First-principles data

Compound & Symmetry & System & Method & Average DOS within approximately ±0.4 eV of the Fermi level [states/eV per atom] \\
\hline
SrMg2Sn4 & P-1 & substitutional Ge on the Sn site (site 4 of 4), 1 in 16 & HSEsol & 0.302 \\
Ni3Al8 & C2/m & substitutional Cu on the Ni site (next to 12 Al), 1 in 9 & r2SCAN+rVV10 & 0.440 \\